Simulation summary

compound & symmetry & case & method & remark & result & measured \\
\hline
HBr adsorbate on non-crystalline InGaZnO$_{4}$ with an areal density of 6.9 OH groups per nm² & - & intact molecule, surface coverage 0.86 nm^-2 & HSE06-D3//r2SCAN+rVV10 & not checked against measurements; one small patch, and a learned potential made the glass; the surface is metastable, as it has a lower form; at best metastable, as a reacted form is lower in r2SCAN+rVV10 & adsorption energy (negative if bound) -0.50 eV & - \\
4H-SiC & - & vacancy–magnesium complex (VC–MgSi), on the hexagonal site of C and the quasi-cubic site of Si, magnetic moment 1 μB at charge -1 and 0 μB at charge -2, metastable configuration at charge -1 & HSE06 + one-dimensional multiphonon theory & such values missed their lab check badly, and real capture can be far faster & direct multiphonon capture cross-section at 300 K (electron capture at charge -1) 2.6e-16 cm²; direct multiphonon capture cross-section at 150 K (electron capture at charge -1) 8.5e-17 cm²; direct multiphonon capture cross-section at 450 K (electron capture at charge -1) 4e-16 cm²; direct multiphonon capture coefficient at 300 K (electron capture at charge -1) 5.2e-09 cm³/s; activation energy of the capture cross-section near 300 K (electron capture at charge -1) 0.03 eV & - \\
Mo(CO)6 adsorbed on Si(111), with one H on each top Si atom & - & coverage 0.87 per nm², intact & CCSD(T)-corrected RPA+rSE//r2SCAN+rVV10 & not checked against measurements & adsorption energy (negative if bound) -0.30 eV & - \\
α-AlF$_{3}$(01$\bar{1}$2) at its fivefold-coordinated site & - & ligand transfer F* + AlCl(CH3)2 → Cl* + AlF(CH3)2, which hands Cl to a top Al atom (originally bonded to 5 F), periodic surface cell, 1.92 nm² in area & r2SCAN+rVV10 & the ligand ends on another atom & Cl-Al distance in the product between the atoms that were meant to bond 3.95 Å & - \\
monoclinic HfO2 & P21/c & interstitial Mo, net spin 1 μB at charge -3 and 0 μB at charge -4 & HSE06 & one charge is never the lowest (negative U) & mass-weighted displacement ΔQ between the charge states (-3/-4) 5.75 amu^½ Å; largest displacement of an atom between the charge states (-3/-4) 0.38 Å & - \\
two-atom system of uncharged Al and Cl in free space & - & lowest-energy electronic solution found, vs. two non-interacting atoms & scalar-relativistic Hartree-Fock & not checked against measurements & interaction energy (0.4 Å apart) 1089.2 eV; interaction energy (0.45 Å apart) 803.7 eV; interaction energy (0.5 Å apart) 592.3 eV; interaction energy (0.6 Å apart) 339.7 eV; interaction energy (0.7 Å apart) 209.3 eV; interaction energy (0.8 Å apart) 136.9 eV & - \\
pristine W(110) & - & triethylaluminium adsorbed on a full inhibitor layer of (dimethylamino)trimethylsilane (bound by SiMe3(NMe2) → SiC5H14N* + ½ H2; 2.0 per nm²), less one molecule per cell,, 1.48 nm² of surface per supercell & transition-state theory on optB88-vdW//r2SCAN+rVV10 & not checked against measurements; with estimated vibrations & Arrhenius activation energy of molecular desorption (250 °C) 2.33 eV; log10 of the rate constant of molecular desorption in s⁻¹ (150 °C) -7.3; log10 of the rate constant of molecular desorption in s⁻¹ (250 °C) -2.0; log10 of the rate constant of molecular desorption in s⁻¹ (350 °C) 1.6 & - \\
Ir(111), with a quarter layer of O in fcc hollows (2×2), after adsorbing 15.7 Cl per nm² & - & periodic surface cell, 1.02 nm² in area & r2SCAN+rVV10 & a rebuilt layer, which a real surface needn't reach; from a provisional projection & mean ICOHP of the intact back bonds to Ir, O before the modification (lifted surface Ir bonded to 4 Cl of the added atoms) -2.79 eV; mean ICOHP of the intact back bonds to Ir, O after the modification (lifted surface Ir bonded to 4 Cl of the added atoms) -2.48 eV & - \\
amorphous Si$_{3}$N$_{4}$ with 4.3×10¹⁴ cm⁻² NH$_{2}$ and 4.3×10¹⁴ cm⁻² NH & - & HfCl4 adsorbed on a full inhibitor layer of trichloro(propyl)silane (bound by Si(nPr)Cl3 + H* → SiC3H7Cl2* + HCl; 2.6 per nm²), less one molecule per cell,, surface cell area 1.16 nm², p = 10 Pa & transition-state theory on r2SCAN+rVV10 & not checked against measurements; one patch of a glass that a learned potential made; the slab has a lower form; with estimated vibrations & log10 of the equilibrium fractional coverage by the intact molecule, ignoring reactions (250 °C) -9.5 & - \\
a 5-atom Ti cluster on Cu(111) & - & unreacted with the surface & r2SCAN+rVV10 & this method missed its lab check & energy of the heaped or upright form less the flat-lying form 0.34 eV & - \\
dissociation of adsorbed SiF₂I₂ into adsorbed SiFI₂ and an adsorbed F atom on Ni-terminated δ-Ni₂Si(100) (axes b < a < c) & - & - & harmonic transition-state theory on RPBE//rev-vdW-DF2 & the path may rise further; only an estimate, as no saddle converged; further bonds break past the saddle & log10 of the forward rate constant in s⁻¹ (200 °C) 8.6; log10 of the forward rate constant in s⁻¹ (300 °C) 9.2; log10 of the forward rate constant in s⁻¹ (400 °C) 9.7; log10 of the backward rate constant in s⁻¹ (300 °C, per site at unit coverages) 4.5; log10 of the reaction probability per collision from the gas (300 °C) -4.6 & - \\
reaction AlH(Cp)* → AlH* + (Cp)* on Al-terminated γ-TiAl(110) & - & - & harmonic transition-state theory on optB88-vdW//rev-vdW-DF2 & the same calculation in rev-vdW-DF2 missed its lab check on barriers & log10 of the forward rate constant in s⁻¹ (200 °C) 7.7; log10 of the forward rate constant in s⁻¹ (300 °C) 8.6; log10 of the forward rate constant in s⁻¹ (400 °C) 9.2; log10 of the backward rate constant in s⁻¹ (300 °C, per site at unit coverages) 9.8 & - \\
a-In$_{2}$O$_{3}$ & - & In atom (bonded to 5 O at 2.08 to 2.24 Å) (the higher in coupling of 2 such), sample 3, generated by quenching, no defect introduced & r2SCAN & such values missed their lab check, which had only other elements; a learned potential made the glass & quadrupole coupling C_Q of ¹¹⁵In 118 MHz; field-gradient asymmetry η 0.17 & - \\
a-InGaZnO (In:Ga:Zn = 1:3:2) & - & O atom (bonded to 1 In and 2 Ga; 3.51 Å from the defect) at interstitial H (charge +1; as a hydroxyl; nearest metals Ga at 2.5 Å, In at 2.6 Å, Zn at 2.7 Å, Ga at 2.9 Å and Ga at 3.3 Å) & r2SCAN & such values missed their lab check; a learned potential made the glass & quadrupole coupling C_Q of ¹⁷O 5.55 MHz; field-gradient asymmetry η 0.14 & - \\
P42/nmc-phase HfO$_{2}$ whose cation sites are 6.25% Co and whose O sites are 3.12% vacant, the vacancies compensating the dopant & - & relaxed lattice parameters and positions (zero stress), one Hf$_{30}$Co$_{2}$O$_{62}$ SQS, no configurational averaging & r2SCAN+rVV10 & not checked against measurements; the tetragonal cell is distorted, and is tetragonal only on average & Hill bulk modulus 177 GPa; Hill shear modulus 73 GPa & - \\
pristine Ru(0001) & - & reaction Ru(EtCp)(dmpd) → C14H19Ru* + H* (by C-H scission; Ru(EtCp)(dmpd) = (2,4-dimethylpentadienyl)(ethylcyclopentadienyl)ruthenium) at a full inhibitor layer of butylphosphonic acid (bound by BuPO3H2 → PC4H10O3* + ½ H2; 5.7 per nm²), less one molecule per cell,, surface cell area 1.57 nm², p = 10 Pa & transition-state theory on r2SCAN+rVV10 & not checked against measurements; a higher saddle may lie on the way; a product has no bond to the surface, and might desorb; an unconfirmed saddle; the reference layer relaxed to a lower form; with estimated vibrations & log10 of the reverse rate constant in s⁻¹ (250 °C) -6.6 & - \\
a-InGaZnO (In:Ga:Zn = 2:2:1) & - & O atom (bonded to 3 In and 1 Zn at 2.00 to 2.19 Å), sample 3, generated by quenching, no defect introduced & HSE06 on r2SCAN geometries & such values missed their lab check; a learned potential made the glass & quadrupole coupling C_Q of ¹⁷O 1.41 MHz & - \\
model native oxide of Mo: a-MoO$_{3}$, 4.1 OH nm⁻² & - & reaction OH* + EtOH → OEt* + H2O (EtOH = ethanol), 1.46 nm² of surface per supercell & optB88-vdW//r2SCAN+rVV10 & not checked against measurements; one patch of a glass that a learned potential made & reaction energy (from the separated reactants to the separated products) -0.25 eV & - \\
SiCl$_{4}$ on CH$_{3}$-passivated amorphous SiO$_{2}$ with 4.1 Si-bound CH$_{3}$ groups per square nanometre & - & intact molecule, surface coverage 0.69 nm^-2 & rev-vdW-DF2//r2SCAN+rVV10 & not checked against measurements; one small patch, and a learned potential made the glass; at best metastable, as a reacted form is lower in r2SCAN+rVV10 & adsorption energy (negative if bound) -0.38 eV & - \\
D022-TiGa$_{3}$ & I4/mmm & - & RPBE & - & lattice constant a 3.8401 Å; lattice constant c 8.9017 Å & a = 3.789, c = 8.734 Å (D022) \\
short-circuited metal-ferroelectric-metal capacitor of P4mm BaTiO$_{3}$(001) with RuO$_{2}$-terminated SrRuO$_{3}$(001) as the metal & - & 21 cation planes with BaO outermost, SrRuO$_{3}$ (Pm-3m perovskite) strained to the film's in-plane cell, sharp-interface monodomain model & LDA on r2SCAN+rVV10 geometries & the same calculation in HSE06 missed its lab check; sensitive to spin; a band edge is near the Fermi level in r2SCAN+rVV10, so carriers may spill into the film & electron barrier (interface that the polarization points away from) 0.77 eV; electron barrier (interface that the polarization points toward) 0.01 eV; hole barrier (interface that the polarization points away from) 0.99 eV; hole barrier (interface that the polarization points toward) 1.75 eV & - \\
F at the bcc Mo Σ9 (221)[1$\bar{1}$0] symmetric tilt GB & - & segregation site: most open Mo, boundary area per solute atom = 0.89 nm² & r2SCAN & this method missed its lab check; the solute relaxes over 1 Å off that site & segregation energy from a substitutional site in bulk Mo (negative if bound) -1.58 eV & - \\
hydroxylated m-ZrO$_{2}$($\bar{1}$11) slab carrying 4.5 bridging OH per nm² & - & reaction O-H* + HfCl4 → O-HfCl3* + HCl at a full inhibitor layer of trimethoxy(propyl)silane (bound by Si(nPr)(OMe)3 + H* → SiC5H13O2* + CH4O; 2.3 per nm²), less one molecule per cell,, surface cell area 1.33 nm², p = 10 Pa & transition-state theory on r2SCAN+rVV10 & not checked against measurements; with estimated vibrations & Arrhenius activation energy of desorption of the gaseous product (250 °C) 0.39 eV; log10 of the prefactor of desorption of the gaseous product in s⁻¹ (250 °C) 15.2; log10 of the rate constant of desorption of the gaseous product in s⁻¹ (250 °C) 11.4 & - \\
Cu(111)/bcc Ta(110) CSL heterointerface containing N & - & 0.78 nm² of interface per solute atom, supercell with 14:10 surface cells, rotation angle 10.2°, in-plane strains in Ta of 3.1% and -2.7% & PBEsol & not checked against measurements; an idealized interface, with no sites tried inside the Ta & segregation energy from an interstitial site in bulk Cu (negative if bound) (most stable site) -4.44 eV & - \\